- MgGa2 on Si(111): r2SCAN meta-GGA interface energy per unit area 0.62 J m⁻²
- ZrRuSi/β-Ga₂O₃(100) interface: r2SCAN meta-GGA interface energy per unit area -1.45 J m⁻²
- NbPt₂/6H-SiC(0001̄) interface: r2SCAN meta-GGA interface energy per unit area 1.42 J m⁻²
- Mg3La on GaN(000-1): r2SCAN meta-GGA interface energy per unit area -0.18 J m⁻²
- TiAl/CdZnTe₂(110) interface: r2SCAN meta-GGA interface energy per unit area 0.72 J m⁻²
- Ag₃In/AlN(0001̄) interface: r2SCAN meta-GGA interface energy per unit area 1.76 J m⁻²
- NiSi₂/GaP(001) interface: r2SCAN meta-GGA interface energy per unit area 0.37 J m⁻²
- ZrNi₂Si₂/AlP(110) interface: r2SCAN meta-GGA interface energy per unit area 1.16 J m⁻²
- Mg₂Er/β-Ga₂O₃(100) interface: r2SCAN meta-GGA interface energy per unit area -6.08 J m⁻²
- YNi/β-Ga₂O₃(100) interface: r2SCAN meta-GGA interface energy per unit area -3.79 J m⁻²
- Bi on GaAs(001): r2SCAN meta-GGA interface energy per unit area 0.69 J m⁻²
- YSi/O-terminated diamond(111) interface: r2SCAN meta-GGA interface energy per unit area -5.82 J m⁻²
- ZrOs/SiGe(001) interface: r2SCAN meta-GGA interface energy per unit area 0.85 J m⁻²
- MgIn on 3C-SiC(001): r2SCAN meta-GGA interface energy per unit area 1.75 J m⁻²
- RhGa/BAs(110) interface: r2SCAN meta-GGA interface energy per unit area 1.38 J m⁻²
- Ni₃Sn₄/SiGe(001) interface: r2SCAN meta-GGA interface energy per unit area 0.73 J m⁻²
- Lu/ZnTe(001) interface: r2SCAN meta-GGA interface energy per unit area -1.73 J m⁻²
- WP₂/c-BN(110) interface: r2SCAN meta-GGA interface energy per unit area 4.16 J m⁻²
- Co2Si on β-Ga2O3(001): r2SCAN meta-GGA interface energy per unit area 1.33 J m⁻²
- CoSi₂/AlSb(001) interface: r2SCAN meta-GGA interface energy per unit area 1.55 J m⁻²
- ZrCr₂/4H-SiC(0001̄) interface: r2SCAN meta-GGA interface energy per unit area 0.28 J m⁻²
- HfOs/SiGe(001) interface: r2SCAN meta-GGA interface energy per unit area 1.16 J m⁻²
- ScSi on c-BN(110): r2SCAN meta-GGA interface energy per unit area 2.53 J m⁻²
- In/AlGaN₂(0001) interface: r2SCAN meta-GGA interface energy per unit area 1.10 J m⁻²
- Ni₃Si/ZnSe(001) interface: r2SCAN meta-GGA interface energy per unit area 1.17 J m⁻²
- Cr/c-BN(001) interface: r2SCAN meta-GGA interface energy per unit area 4.35 J m⁻²
- Er₃Si₅/BeTe(110) interface: r2SCAN meta-GGA interface energy per unit area -0.02 J m⁻²
- OsB2 on ZnO(10-10): r2SCAN meta-GGA interface energy per unit area 1.68 J m⁻²
- ZrRu/AlGaN₂(0001) interface: r2SCAN meta-GGA interface energy per unit area 1.72 J m⁻²
- Gd₃Si₅/InAlAs₂(110) interface: r2SCAN meta-GGA interface energy per unit area -0.16 J m⁻²
- Ti5Sn3 on InAlAs2(001): r2SCAN meta-GGA interface energy per unit area -0.01 J m⁻²
- WSi₂/ZnSe(110) interface: r2SCAN meta-GGA interface energy per unit area 2.14 J m⁻²